Co3InGaO6 (Cm) / PBE+U / atomic volume: 12.2 Å^3/atom